Simulation summary

MACE-MPA-0 (machine-learned potential) gives GaAl (Aem2) a bulk modulus K of 57 GPa.
hybrid DFT (HSE06) gives Pb2ZrTiO6 (Pmm2) a calculated E_g of 3.60 eV.
DFT-PBEsol predicts that WTi3Si2Ge2 (Pm) (-3.6% biaxial strain in the (001) plane, other dimensions held) (remark: doubtful: the average over energy may be far from the value at the Fermi level itself, and can even change the other way) has a DOS within ~0.2 eV of E_F of 0.459 states/eV per atom.
DFT (LDA) gives a 2D sheet of Pt₃S₃Te₂Se (remark: doubtful) an ionization potential of 5.24 eV.
DFT-PBEsol predicts that indium gallium aluminum arsenide (InGa₂Al₃As₆) (Cm) (under biaxial strain of -1% in the (001) plane) has a longest Ga–neighbour distance in the first coordination sphere of 2.487 angstrom and an ε_⊥ (normal to the (001) plane) of 0.558 %.
DFT-PBE predicts that the Ta-Mo compound TaMo₃ (Cmmm) has a DOS within ~0.2 eV of E_F of 0.480 states/eV per atom, a ⟨v_F⟩ of 6.707 10⁵ m/s, an intraband plasma frequency ω_p (isotropic average) of 6.937 eV and a bulk resistivity × MFP, directional mean of 8.744 10⁻¹⁶ Ω m².
DFT-PBE predicts that In₂SiGeO₇ (Cm) (+1.6% uniaxial deformation along [001]) has an average electron effective mass of 0.30 m0.
As measured, unstrained SiC (α, wurtzite, P63mc) has an electron mass of 0.6 m_e. GFN1-xTB (tight binding) gives 8H-SiC (P6₃mc) (-0.8% uniaxial deformation along [11̄00]) (remark: doubtful) an average electron effective mass of 0.53 m0.
DFT-PBEsol gives NiLiSSe (P3m1) a formation energy of -0.65 eV/atom.
PET-OMat-S (machine-learned potential) predicts that hafnium platinum silicide (HfPtSi₂) (Pmn2₁) (under biaxial strain of -1.5% in the (100) plane) has an elastic strain energy of 4.496 meV atom⁻¹ and a mean in-plane stress (negative in compression) of -2.968 GPa.
DFT-PBEsol predicts that strontium hafnium silver antimonide (SrHfAg₂Sb₄) (P4mm) (pressurized to 2 GPa) has a DOS within ~0.2 eV of E_F of 0.400 states/eV per atom.
Tersoff (force field) gives lonsdaleite Ge (under biaxial strain of +2.4% in the (101̄0) plane) a lowest optical phonon frequency at Γ (imaginary shown as negative) of 110.5 1/cm.
HSE06@PBE gives beryllium cadmium oxide (Be₃CdO₄) (Pm) (under biaxial strain of +3% in the (001) plane) a calculated minimum direct energy gap of 3.538 eV.
DFT-PBEsol predicts that weberite-type TaY₃O₇ (C222₁) (under biaxial strain of -1.5% in the (001) plane) has a longest Ta–neighbour distance in the first coordination sphere of 1.996 angstrom and an ε_⊥ (normal to the (001) plane) of 1.101 %.
revTPSS gives the Mn-Co-Ni compound MnCo₄Ni₃ (P4̄m2) (+2% uniaxial deformation along [001]) a DOS within ~0.2 eV of E_F of 0.982 states/eV per atom, a degree of spin polarisation around E_F of -57.10 % and a largest local magnetic moment (spin contribution) of 3.132 μB.
r2SCAN+rVV10 gives CdGePb₂O₄ (I4mm) a mean atomic volume of 17.4 Å³ per atom.
DFT (r2SCAN) gives ordered Zr₀.₂₅Hf₀.₇₅Si₂ (Amm2) a DOS within ~0.4 eV of E_F of 0.221 states/eV per atom.
DFT (r2SCAN) gives ordered CdSe₀.₂Te₀.₈ (I4/mmm) (pressurized to 2 GPa) a cell parameter a of 4.199 angstrom, a cell parameter along the c axis of 29.87 angstrom, a density of 7.262 g/cm³, an average nearest-neighbour interatomic distance of 2.905 angstrom, a smallest first-neighbour distance of selenium of 2.799 angstrom and a longest Se–neighbour distance in the first coordination sphere of 2.969 angstrom.
DFT-PBEsol gives WTaN2 (P3m1) a formation energy of -0.49 eV/atom.
DFT (r2SCAN) gives Ru4Pt2NiAl7 (P4mm) (-0.8% uniaxial strain along [110]) a ⟨ε_⊥⟩ of 0.203 %.
DFT (r2SCAN) gives rubidium lithium lead selenide (RbLi₂PbSe₄) (I4mm) (remark: doubtful: it includes the strain energy of another functional's geometry) a formation energy of -0.89 eV/atom.
PBE+D3(BJ) predicts that vanadium tin sulfide (VSn₂S₆) (P3̄m1) (-3% uniaxial deformation along [112̄0]) has a mean atomic volume of 20.3 Å³ per atom.
DFT (r2SCAN) gives wolframite-type ScTaO4 (P2/c) a formation energy of -3.51 eV/atom.
PET-OMat-S (machine-learned potential) predicts that InAlNSb (P3m1) has a mean atomic volume of 22.2 Å³ per atom.
PET-OMat-S (machine-learned potential) gives ordered PdGe₀.₂₅Si₀.₇₅ (Pm) a mean atomic volume of 15.5 Å³ per atom.
DFT-PBEsol predicts that kappa-AlFe₃C has a mean atomic volume of 10.2 Å³ per atom.
DFT-PBE gives BiTl₆SbO₆ (Cm) an average electron effective mass of 0.52 m0.
DFT-PBEsol gives the Fe-Co compound Fe₁₅Co (Pm3̄m) a DOS within ~0.4 eV of E_F of 0.841 states/eV per atom, a degree of spin polarisation around E_F of 26.30 % and a largest local magnetic moment (spin contribution) of 2.330 μB.
DFT-PBE gives ordered Hg₀.₂₅Mg₀.₇₅S (P3m1) a formation energy of -1.09 eV/atom.
DFT (r2SCAN) gives Li2PtC2 (P-3m1) (+1% uniaxial strain along [11-20]) (remark: doubtful: the gap is so narrow that the bands may be crossed or inverted) a calculated E_g of 0.04 eV.
DFT-PBEsol gives ordered Hf₀.₅Ti₀.₅VO₄ (C222) a largest local magnetic moment (spin contribution) of 0.764 μB.
DFT-PBEsol predicts that a 2D sheet of ReMoS₂Te₂ (remark: doubtful) has a vacuum work function of 3.75 eV.